Computed values

Within ωB97X-D3(BJ), the gas-phase reaction WCl₅ + HI → WCl₄I + HCl is found to have a new W–I bond length in the first product of 2.55 Å, a W-I Mayer BO (bond formed, product 1) of 1.29, a Hirshfeld stockholder charge on the first product's tungsten atom of 0.45 e, a H-Cl distance (new bond, second product) of 1.28 Å and a MBO of the newly formed H–Cl bond in product 2 of 0.99.

Within PBE0-D3(BJ), gaseous WI3 is found to have a W-I bond length (central atom to ligand) of 2.576 Å, an IAO partial charge of the central W atom of 0.64 e and a QTAIM atomic charge q(W) at the central atom of 1.15 e.

gaseous WI2⁻ (sextet, anion of: tungsten diiodide) was studied in ωB97X-D3(BJ), where its W–I interatomic distance (central atom to ligand) equals 2.699 Å and its θ_I-W-I equals 180 degrees.

gaseous WOI was studied in PBE0-D3(BJ), where its W-I bond length (central atom to ligand) equals 2.642 Å, its W-O bond length (central atom to ligand) equals 1.678 Å, its IAO partial charge of the central W atom equals 0.92 e and its central-atom W net charge from Bader charge analysis equals 1.38 e.

the gas-phase reaction WOCl₄ + HI → WOCl₃I + HCl was studied in ωB97X-D3(BJ), where its new W–I bond length in the first product equals 2.62 Å, its W-I Mayer BO (bond formed, product 1) equals 1.12, its Hirshfeld stockholder charge on the first product's tungsten atom equals 0.63 e, its H-Cl distance (new bond, second product) equals 1.28 Å and its MBO of the newly formed H–Cl bond in product 2 equals 0.99.